Calculated properties

Compound; Space group; System; Theory; Remark; Result
MgHgZnS3 (010) surface; #44; 8.0-Å-thick slab; r2SCAN; -; E_vac − E_VBM 6.0 eV
Na3AsSe3; #161; germanium incorporated on the arsenic sublattice (Ge(As)), sublattice concentration 1/4; PBEsol; -; "net spin magnetic moment per cell 0.998 μB; largest atomic spin magnetic moment 0.204 μB"
NbRhPtCu; #119; -; vdW-DF3-opt1; doubtful: it includes the strain energy of another functional's geometry; formation energy per atom -0.5 eV/atom
Sr5Se4Te; #87; -; MACE-MPA-0 (machine-learned potential); -; frequency of the lowest Γ-point optical mode (negative values denote imaginary frequencies) 62.09 cm⁻¹